First-principles data

Compound, Symmetry, System, Functional, Remark, Q at fixed vacancy concentration [eV]
Mo₃Al, #223, "Pt diffusion by exchange with a vacancy, on the Mo sublattice, in a pair with one Mo vacancy", PBEsol on r2SCAN geometries, the same calculation in r2SCAN missed its lab check; an upper bound, 2.45
Ta2N, P-31m, "Os migration by the vacancy mechanism, on Ta's site, paired with a vacancy of Ta", DFT-r2SCAN, this method missed its lab check, 2.77
molybdenum monocarbide (MoC), #187, "W diffusion by exchange with a vacancy, on the Mo sublattice, in a pair with one Mo vacancy", DFT-r2SCAN, this method missed its lab check, 3.40
ruthenium monosilicide (RuSi), #221, "Na diffusion by exchange with a vacancy, on the Ru sublattice, in a pair with one Ru vacancy", PBEsol on r2SCAN geometries, the same calculation in r2SCAN missed its lab check; an upper bound; sensitive to the numerical settings, 3.48
Nb₄N₃, #139, "In diffusion by exchange with a vacancy, on the Nb sublattice, in a pair with one Nb vacancy", DFT-r2SCAN, this method missed its lab check, 3.29
TiTaN₂, #141, "Mn diffusion by exchange with a vacancy, ordered-alloy cell, substitutional defect at N as a complex with a N monovacancy", PBEsol on r2SCAN geometries, the same calculation in r2SCAN missed its lab check; a lower path may be missing, 1.57
hafnium diboride (HfB₂), #191, "Li diffusion by exchange with a vacancy, on the Hf sublattice, in a pair with one Hf vacancy", RPBE on r2SCAN geometries, the same calculation in r2SCAN missed its lab check; may not be converged with the cell's size, 5.22
zirconium disilicide (ZrSi₂), #63, "Co diffusion by exchange with a vacancy, on Si's site, paired with a Si vacancy, axes c < a < b", PBEsol on r2SCAN geometries, the same calculation in r2SCAN missed its lab check, 1.28
TaC, Fm-3m, "Sb migration by the vacancy mechanism, on C's site, paired with a vacancy of C", PBEsol on r2SCAN geometries, the same calculation in r2SCAN missed its lab check; may not be converged with the cell's size, 3.43
vanadium aluminum carbide (V₂AlC), #194, "In diffusion by exchange with a vacancy, on the Al sublattice, in a pair with one Al vacancy", RPBE on r2SCAN geometries, the same calculation in r2SCAN missed its lab check, 0.56
dinickel silicide (Ni₂Si), #62, "Co diffusion by exchange with a vacancy, replacing nickel, paired with a nickel vacancy, b the shortest and c the longest axis", RPBE on r2SCAN geometries, the same calculation in r2SCAN missed its lab check, 1.16
NbAl3, I4/mmm, "Ir migration by the vacancy mechanism, on Al's site, paired with a vacancy of Al", PBEsol on r2SCAN geometries, the same calculation in r2SCAN missed its lab check, 1.99
niobium disilicide (NbSi₂), #180, "Co diffusion by exchange with a vacancy, on the Nb sublattice, in a pair with one Nb vacancy", optB86b-vdW on r2SCAN geometries, the same calculation in r2SCAN missed its lab check; an upper bound, 4.25
ruthenium aluminide (RuAl), #221, "Re diffusion by exchange with a vacancy, begun from Re on an Ru site and an Ru vacancy, lowest pair configuration with Re relocated to an Al site", PBEsol on r2SCAN geometries, the same calculation in r2SCAN missed its lab check; an upper bound, 2.29
rhodium aluminide (RhAl), #221, "Cu diffusion by exchange with a vacancy, on the Rh sublattice, in a pair with one Rh vacancy", RPBE on r2SCAN geometries, the same calculation in r2SCAN missed its lab check; an upper bound, 3.06
IrAl, #221, "K diffusion by exchange with a vacancy, on the Ir sublattice, in a pair with one Ir vacancy", PBEsol on r2SCAN geometries, the same calculation in r2SCAN missed its lab check; an upper bound, 4.51